compound	symmetry	system	method	remark	result
(1 0 1) tetragonal As2BaCu2 surface	I4/mmm	7.9 Å film	r2SCAN	-	mean distance to the closest neighbouring atom 2.559 Å; z_max − z_min of the slab's atomic positions 6.650 Å; shortest interatomic distance 2.330 Å
orthorhombic Ge6PbSi	Amm2	-	r2SCAN	-	volume per atom 24.5 Å3/atom
(11-20) rhombohedral Al2NP surface	R3m	5.2 Å film	PW91	-	IP 5.12 eV
rhombohedral AsSe3Tl3	R3m	-	RPBE	-	electron band mass 0.25 m₀
monoclinic NbSe2SnTe2	P2/m	sheet, 1 layer	PBE+D3(BJ)	-	formation enthalpy -0.26 eV atom⁻¹
(1 1 0) cubic CMo surface	F-43m	4.9 Å film	PBEsol	-	near-Fermi-level density of states (DOS, window half-width ≈ 0.2 eV) 0.386 states/eV per atom
Th2Ga	I4/mcm	(100) surface, 11.2 Å film	r2SCAN	doubtful	near-Fermi-level density of states (DOS, window half-width ≈ 0.2 eV) 1.151 states/eV per atom
Mn2ZnAl	P4/mmm	-	MACE-MPA-0 (machine-learned potential)	without LO-TO splitting	highest optical phonon frequency at Γ 304 cm⁻¹
rhombohedral ordered ZnS0.8Se0.2	R3m	-	PET-OMat-S (machine-learned potential)	-	shear modulus (VRH average) 32.48 GPa; aggregate Young's modulus Y (VRH) 83.75 GPa; C11 118.1 GPa; C12 44.22 GPa; C13 36.31 GPa; C33 126.6 GPa
trigonal ordered HfSSe0.5Te0.5	P3m1	Bi atom occupying a Te lattice site (BiTe), 1 in 4	SevenNet-0 (machine-learned potential)	doubtful: it includes the strain energy of another functional's geometry	substitution energy E_sub 1.51 eV
(0 0 1) B1 FRb surface	-	17.2 Å film	r2SCAN	-	mean distance to the closest neighbouring atom 2.789 Å; z_max − z_min of the slab's atomic positions 14.07 Å; shortest interatomic distance 2.767 Å
L10 NiPd	-	-	MEAM (force field)	-	softest optical mode frequency at q = 0 (negative if unstable) 172.2 cm⁻¹